Computed values

PBE0-D3(BJ) gives the gas-phase reaction TiCl(OH)3 → TiCl(OH)2 + OH a Ti-O distance to the leaving ligand in the reactant of 1.782 Å, a total Wiberg-Mayer bond order to the leaving ligand of 1.05, a relaxed force constant of the bond that breaks of 380 N/m, a Bader charge on the leaving ligand in the reactant of -0.56 e and an electronic dissociation energy to unrelaxed fragments of 477 kJ/mol.

PBE0-D3(BJ) predicts that the gas-phase reaction TiCl4(OMe2) → TiCl4 + Me2O has a Ti-O distance to the leaving ligand in the reactant of 2.309 Å, a total Wiberg-Mayer bond order to the leaving ligand of 0.22, a relaxed force constant of the bond that breaks of 38 N/m, a Bader charge on the leaving ligand in the reactant of 0.04 e and an electronic dissociation energy to unrelaxed fragments of 88 kJ/mol.

PBE0-D3(BJ) gives the gas-phase reaction TiCp(OiPr)3 → TiCp(OiPr)2 + OiPr a Ti-O distance to the leaving ligand in the reactant of 1.829 Å, a total Wiberg-Mayer bond order to the leaving ligand of 0.91, a relaxed force constant of the bond that breaks of 299 N/m, a Bader charge on the leaving ligand in the reactant of -0.59 e and an electronic dissociation energy to unrelaxed fragments of 406 kJ/mol.

PBE0-D3(BJ) predicts that the gas-phase reaction Ti(NMe2)(OH)3 → Ti(NMe2)(OH)2 + OH has a Ti-O distance to the leaving ligand in the reactant of 1.816 Å, a total Wiberg-Mayer bond order to the leaving ligand of 0.95, a relaxed force constant of the bond that breaks of 335 N/m, a Bader charge on the leaving ligand in the reactant of -0.61 e and an electronic dissociation energy to unrelaxed fragments of 487 kJ/mol.